Calculated properties

Crystal, System, Functional, Remark, "Binding energy of the Ru 3d5/2 photoemission line (zero at the Fermi level, calibrated using one measured line) [eV]", XPS chemical shift of Ru 3d5/2 from the substrate component [eV]
adsorbate-free Ru(0001), "surface Ru atom (bonded to 9 Ru, and to O and C of the adsorbate; level with the adsorbate-free surface's top heavy atom; one of 3 alike) beside intact adsorbed tricarbonyl(2,3-dimethylbutadiene)ruthenium, coverage 0.99 × 10¹⁴ cm⁻²", PBEsol ΔSCF on r2SCAN+rVV10 geometries, "its lab check passed, but had no case like this; at best metastable, as a reacted form is lower", 279.95, -0.04